Calculated properties

With HSE06+D3, we obtain for CI3F [Pnma] (P = 6 GPa) a V/N of 24.6 Å³/atom.
With OFR2, we obtain for Cr2Al [P-3m1] (spins parallel) a V/N of 12.0 Å³/atom.
With MACE-MPA-0 (machine-learned potential), we obtain for MgLaPtIn3 [Pmma] (-1.5% biaxial strain in the (001) plane) a V/N of 23.4 Å³/atom.
With MACE-MPA-0 (machine-learned potential), we obtain for GeSnSTe [P4/mmm] (P = 4 GPa) a V/N of 24.8 Å³/atom.